DFT results

Q: What does r²SCAN give for ZrPtSi$_2$ [Pmn2$_1$]?
A: The density of states within about 0.2 eV of the Fermi energy is 0.251 states/eV per atom.

Task: estimate the PET-OMAD-S (machine-learned potential) result for TiNbCN [R3m].
Answer: average volume per atom 10.2 Å3/atom

Task: estimate the PBE result for B2 LuMg.
Answer: ρ 6.401 g/cc, average nearest-neighbor distance 3.226 Å, lattice parameter a 3.725 Å and ⟨d$_{NN}$⟩ (Mg site, 8-fold coordination) 3.226 Å
Measurements on it find a = 3.7 Å (CsCl type).

Q: What does PBEsol give for Sr3HfTiO7 [I4mm] (-0.75% uniaxial strain along [001])?
A: The average transverse strain is 0.170 %.

Task: estimate the SCAN result for HfZrSnO6 [P3m1] (remark: doubtful: it includes the strain energy of another functional's geometry).
Answer: formation enthalpy -3.09 eV atom⁻¹

Q: What does PBE give for CrNi$_3$Tl$_2$Se$_4$ [P$\bar{4}$m2] (-1% uniaxial deformation along [001])?
A: The density of states within about 0.2 eV of the Fermi energy is 0.914 states/eV per atom, the spin polarisation near the Fermi level is 38.84 % and the maximum local spin moment is 2.808 μ_B.

Q: What does PBEsol give for Pb$_2$TiMnO$_6$ [Fm$\bar{3}$m] (remark: not the ground state)?
A: The net spin moment is 0.30 μB/atom.

Task: estimate the HSE06@PBE result for In$_2$AlGaO$_6$ [Cm].
Answer: calculated band gap 3.84 eV

Q: What does MACE-MPA-0+D3(BJ) (machine-learned potential) give for cubic Ba$_2$BiTaO$_6$ [Fm$\bar{3}$m]?
A: The average volume per atom is 16.2 Å3/atom.

Task: estimate the PBE result for MnCo$_6$Pt [P4/mmm] (+1.5% biaxial strain in (100), no Poisson relaxation).
Answer: calculated band gap 0.00 eV

Task: estimate the MACE-MPA-0 (machine-learned potential) result for YAu2Cd [Fm-3m] (on the lattice of YAu2In) (remark: without LO-TO splitting).
Answer: top zone-centre optical mode 122 cm⁻¹

Task: estimate the PBE+D3(BJ) result for W$_4$Se$_7$Te [P3m1] (under biaxial strain of +1% in the (0001) plane).
Answer: strain energy 2.708 meV/atom and mean in-plane stress (negative in compression) 2.156 GPa